formula; space group; system; functional; remark; formation energy E_f [eV]
NaRuBi2O6; R3; neutral Bi vacancy (site 1 of 2), 30-atom cell, from the pure elements; PET-OMAD-S (machine-learned potential); -; 3.55
LiMnSb; P4/nmm; neutral Sb vacancy, 24-atom cell, from the pure elements; PET-OMat-S (machine-learned potential); -; 2.80
zinc-blende titanium monocarbide; F4̄3m, no. 216; neutral missing titanium atom, 54-atom cell, Ti-rich; PBEsol; -; 8.25
monoclinic In₂PAs; Cm, no. 8; neutral arsenic on the indium site (site 2 of 4), 32-atom cell, from the pure elements; r2SCAN+D3(BJ); -; 2.22
rhombohedral Ta₃TiMg₃N₈; R3̄m, no. 166; neutral magnesium interstitial, 30-atom cell, from the pure elements; PET-OMat-S (machine-learned potential); -; -2.37
V6MnCo; P4/mmm; neutral Mn-on-Co antisite, 32-atom cell, from the pure elements; r2SCAN+rVV10; -; -0.06
tetragonal Ga₂PtRu; P4/mmm, no. 123; neutral gallium on the ruthenium site, 32-atom cell, from the pure elements; LDA; doubtful: it includes the strain energy of another functional's geometry; 1.81
trigonal InSrP; P3m1, no. 156; neutral missing indium atom, 27-atom cell, from the pure elements; SevenNet-0+D3(BJ) (machine-learned potential); -; 0.04
monoclinic Zn₆S₂SeTe₃; Cm, no. 8; neutral sulfur interstitial, 36-atom cell, from the pure elements; optB86b-vdW; doubtful: it includes the strain energy of another functional's geometry; 0.53
trigonal Cd₃MgS₃Se; P3m1, no. 156; neutral missing sulfur atom (site 1 of 3), 32-atom cell, from the pure elements; BLYP; doubtful: it includes the strain energy of another functional's geometry; 3.33
hexagonal Al₃Ti₁₀Sb₃; P6̄2m, no. 189; neutral missing antimony atom, 32-atom cell, from the pure elements; PET-OMAD-S (machine-learned potential); -; 3.67
Mg2ScSn; P4/mmm; neutral Sn vacancy, 32-atom cell, from the pure elements; PBEsol; -; 3.08
Cs3PS3; R3m; neutral Cs interstitial, 56-atom cell, from the pure elements; r2SCAN; -; 2.05
trigonal Hf₃C₂N; P3̄m1, no. 164; neutral nitrogen on the carbon site, 54-atom cell, from the pure elements; PET-MAD-S 1.6 (machine-learned potential); -; -1.66
Mo6PtAg; Pm-3; neutral Ag-on-Pt antisite, 32-atom cell, from the pure elements; WC; doubtful: it includes the strain energy of another functional's geometry; 2.04
tetragonal Pt₂RhSc; P4/mmm, no. 123; neutral missing scandium atom, 32-atom cell, from the pure elements; r2SCAN; -; 5.20